DFT results

Q: What does DFT (r2SCAN) give for Ga4Al3N3As4 (space group Imm2) (+1% biaxial strain in the (010) plane)?
A: The a-axis length is 3.705 angstrom, the lattice constant b is 3.654 angstrom, the unit-cell edge length c is 35.58 angstrom, the volumetric mass density is 4.838 g/cm3, the mean NN distance is 2.196 angstrom and the shortest center-to-vertex distance in the Ga coordination polyhedron is 2.042 angstrom.